DFT results

We ran DFT (r2SCAN) on Rh substituting for Al at the Σ5 (310)[001] symmetric tilt grain boundary in RhAl with the CsCl structure (lowest-energy site, one antisite per 0.84 nm²) and found that its shortest Rh-Al interatomic distance around the antisite is 2.30 Å, its nearest-neighbor Rh-Rh separation around the Rh antisite is 2.66 Å, its Rh-antisite Bader charge is -0.93 e and its Voronoi-partitioned volume per atom for the Rh antisite atom is 15.0 Å^3.